{"formula": "Sc4InSiC2", "sg": "P-6m2", "xc": "hybrid DFT (HSE06)", "mean density of states in a window of roughly ±0.2 eV centred on E_F [states/eV per atom]": 0.210}
{"formula": "BaPtCd3", "sg": "I4mm", "case": "in the unit cell of BaPtIn3", "xc": "DFT (PBEsol)", "mean density of states in a window of roughly ±0.2 eV centred on E_F [states/eV per atom]": 0.518}